Computed values

[r²SCAN+U] K2PbUBr8 in P2/m: mean Bader basin volume (K) = 22.7 Å³, mean Bader basin volume (Pb) = 26.8 Å³, mean Bader basin volume (U) = 20.3 Å³, mean Bader basin volume (Br) = 44.6 Å³
[DFT (r2SCAN)] hexagonal Pt2Sn3 in P63/mmc: mean Bader basin volume (Pt) = 23.7 Å³, mean Bader basin volume (Sn) = 20.2 Å³
[DFT (r2SCAN)] hexagonal Sc4InN3 in P63/mmc: mean Bader basin volume (Sc) = 9.8 Å³, mean Bader basin volume (In) = 30.7 Å³, mean Bader basin volume (N) = 14.5 Å³
[DFT (r2SCAN)] tetragonal SrNi2Sb2 in I4/mmm: mean Bader basin volume (Sr) = 19.1 Å³, mean Bader basin volume (Ni) = 15.9 Å³, mean Bader basin volume (Sb) = 27.7 Å³
[DFT (r2SCAN)] tetragonal W2GaSi3 in P4mm: mean Bader basin volume (W) = 15.7 Å³, mean Bader basin volume (Ga) = 12.5 Å³, mean Bader basin volume (Si) = 13.1 Å³
[r²SCAN+rVV10] monoclinic Na3CePa2Se6 in C2/m: mean Bader basin volume (Na) = 9.5 Å³, mean Bader basin volume (Ce) = 21.5 Å³, mean Bader basin volume (Pa) = 22.8 Å³, mean Bader basin volume (Se) = 36.6 Å³
[DFT (r2SCAN)] monoclinic Ag5AsO6 in C2/m: mean Bader basin volume (Ag) = 16.4 Å³, mean Bader basin volume (As) = 6.1 Å³, mean Bader basin volume (O) = 10.7 Å³
[DFT (r2SCAN)] orthorhombic CeNiSnH in Pnma: mean Bader basin volume (Ce) = 20.4 Å³, mean Bader basin volume (Ni) = 16.5 Å³, mean Bader basin volume (Sn) = 24.7 Å³, mean Bader basin volume (H) = 5.8 Å³
[DFT (r2SCAN)] RhPt3 in P4/mmm: mean Bader basin volume (Rh) = 13.4 Å³, mean Bader basin volume (Pt) = 15.5 Å³
[r²SCAN+rVV10] rhombohedral C12H18F12FeN6Sb2 in R-3: mean Bader basin volume (Fe) = 7.5 Å³, mean Bader basin volume (Sb) = 8.2 Å³, mean Bader basin volume (C) = 10.2 Å³, mean Bader basin volume (N) = 18.5 Å³, mean Bader basin volume (H) = 5.5 Å³, mean Bader basin volume (F) = 17.0 Å³
[DFT (r2SCAN)] orthorhombic Ca2C3 in Fdd2: mean Bader basin volume (Ca) = 14.1 Å³, mean Bader basin volume (C) = 17.4 Å³
[DFT (r2SCAN)] Hf3CAs in Cmcm: mean Bader basin volume (Hf) = 14.9 Å³, mean Bader basin volume (C) = 14.2 Å³, mean Bader basin volume (As) = 23.6 Å³
[DFT (r2SCAN)] tetragonal YMgPt6 in P4/mmm: mean Bader basin volume (Y) = 12.0 Å³, mean Bader basin volume (Mg) = 5.0 Å³, mean Bader basin volume (Pt) = 18.7 Å³
[DFT (r2SCAN)] cubic Mn5GaSe8 in F-43m: mean Bader basin volume (Mn) = 12.2 Å³, mean Bader basin volume (Ga) = 15.9 Å³, mean Bader basin volume (Se) = 29.2 Å³
[r²SCAN+rVV10] K6IBr5 in C2/m: mean Bader basin volume (K) = 22.1 Å³, mean Bader basin volume (I) = 58.8 Å³, mean Bader basin volume (Br) = 48.7 Å³
[r²SCAN+U] tetragonal Ba2UF8 in I4/mmm: mean Bader basin volume (Ba) = 24.9 Å³, mean Bader basin volume (U) = 16.2 Å³, mean Bader basin volume (F) = 16.1 Å³
[DFT (r2SCAN)] tetragonal MgMnGa2 in P4/mmm: mean Bader basin volume (Mg) = 5.7 Å³, mean Bader basin volume (Mn) = 15.9 Å³, mean Bader basin volume (Ga) = 21.6 Å³
[r²SCAN+U] rhombohedral RbNpO2(NO3)3 in R-3c: mean Bader basin volume (Rb) = 26.4 Å³, mean Bader basin volume (Np) = 14.5 Å³, mean Bader basin volume (N) = 6.1 Å³, mean Bader basin volume (O) = 16.0 Å³
[DFT (r2SCAN)] tetragonal YRu2Si2 in I4/mmm: mean Bader basin volume (Y) = 14.7 Å³, mean Bader basin volume (Ru) = 19.8 Å³, mean Bader basin volume (Si) = 14.2 Å³
[DFT (r2SCAN)] orthorhombic Ca3Au in Pnma: mean Bader basin volume (Ca) = 21.9 Å³, mean Bader basin volume (Au) = 65.9 Å³
[r²SCAN+rVV10] Y5SbTe4 in I4/mmm: mean Bader basin volume (Y) = 17.4 Å³, mean Bader basin volume (Sb) = 41.7 Å³, mean Bader basin volume (Te) = 40.8 Å³
[DFT (r2SCAN)] zircon-type SmAsO4: mean Bader basin volume (Sm) = 14.6 Å³, mean Bader basin volume (As) = 7.7 Å³, mean Bader basin volume (O) = 15.2 Å³
[DFT (r2SCAN)] monoclinic Rh5Zn in C2/m: mean Bader basin volume (Rh) = 14.3 Å³, mean Bader basin volume (Zn) = 10.3 Å³
[DFT (r2SCAN)] monoclinic NaCa2OsO6 in P21/c: mean Bader basin volume (Na) = 7.4 Å³, mean Bader basin volume (Ca) = 11.8 Å³, mean Bader basin volume (Os) = 9.2 Å³, mean Bader basin volume (O) = 14.0 Å³
[r²SCAN+U] orthorhombic ErCoO3 in Pnma: mean Bader basin volume (Er) = 11.7 Å³, mean Bader basin volume (Co) = 7.1 Å³, mean Bader basin volume (O) = 10.5 Å³
[DFT (r2SCAN)] NaAgRhCl6 in P-31c: mean Bader basin volume (Na) = 8.6 Å³, mean Bader basin volume (Ag) = 18.8 Å³, mean Bader basin volume (Rh) = 13.0 Å³, mean Bader basin volume (Cl) = 27.2 Å³
[r²SCAN+rVV10] hexagonal K3RaBr4 in P63/mmc: mean Bader basin volume (K) = 21.8 Å³, mean Bader basin volume (Ra) = 42.5 Å³, mean Bader basin volume (Br) = 46.0 Å³
[DFT (r2SCAN)] La2MgIr4Ga3 in P-4m2: mean Bader basin volume (La) = 20.8 Å³, mean Bader basin volume (Mg) = 5.8 Å³, mean Bader basin volume (Ir) = 25.6 Å³, mean Bader basin volume (Ga) = 14.0 Å³
[DFT (r2SCAN)] orthorhombic Rh2CrSi in Cmcm: mean Bader basin volume (Rh) = 16.4 Å³, mean Bader basin volume (Cr) = 10.2 Å³, mean Bader basin volume (Si) = 10.3 Å³
[r²SCAN+rVV10] rhombohedral Mn3VSe8 in R-3m: mean Bader basin volume (Mn) = 10.2 Å³, mean Bader basin volume (V) = 9.8 Å³, mean Bader basin volume (Se) = 27.1 Å³
[r²SCAN+rVV10] orthorhombic RbC2N2I3 in Pmmn: mean Bader basin volume (Rb) = 29.0 Å³, mean Bader basin volume (C) = 12.4 Å³, mean Bader basin volume (N) = 22.9 Å³, mean Bader basin volume (I) = 43.9 Å³
[DFT (r2SCAN)] tetragonal NbCo8 in I4/mmm: mean Bader basin volume (Nb) = 12.6 Å³, mean Bader basin volume (Co) = 11.3 Å³